O3 Sn1 Zr1 (R-3, No. 148) by r²SCAN+U+rVV10 => calculated smallest direct gap 3.19 eV
3R-MoTe2 (R3m), temperature: 900, bands: hse06, carriers: holes, doping: 19 by strained cells' stresses (r²SCAN+rVV10) => AMSET input longitudinal modulus 75 GPa
half-Heusler VRuSb by r²SCAN+rVV10 => calculated band gap 0.44 eV
Nb4H3Se2S6 (P63/mmc) by LDA => net magnetic moment μ 0.00 Bohr magnetons per atom
rock salt RbF (Fm-3m, No. 225) by r²SCAN0 => ε∞ 1.97, lowest optical phonon frequency at Γ 160 cm⁻¹, highest zone-centre phonon wavenumber with the longitudinal-optical (LO) correction 278 cm⁻¹ [lab value: electronic permittivity 1.9 (table mostly at 300 K)]
Cs1 Sn6 Te8 (P-3, No. 147), (11-20) facet by r²SCAN+rVV10 => WF 4.14 eV
K3AuTe (Pnma) by r²SCAN => formation energy from the elements -0.78 eV atom⁻¹
Co1 Si3 Zr3 (C2/m, No. 12) by r²SCAN => second-largest principal plasma energy ħω_p as a fraction of the largest 0.98, flat-surface solar absorptance 47 %, light transmittance τv of a layer of thickness 10 nm under daylight illumination 25.9 %, localised surface plasmon Q factor (−ε1/ε2) for 555 nm light 0.00, spectral reflectance at 555 nm 48 %, difference in %R between polarizations (λ = 555 nm) 4 points
Al1 Zn1 (R-3m, No. 166) by PBEsol with the coupling to phonons => Sommerfeld coefficient 2.18 mJ/(mol K²)
Fe2 La2 S5 (Cmc21, No. 36), (041) facet by r²SCAN (remark: may be polar) => surface energy σ 0.73 J m⁻²
Ge1 S3 Sc6 (C2/m, No. 12) by r²SCAN with the coupling to phonons => r2SCAN Sommerfeld coefficient 20.28 mJ/(mol K²)
Ba1 Ca2 O12 Y6 (P-6, No. 174) by PBE0 => net magnetic moment μ 0.00 Bohr magnetons per atom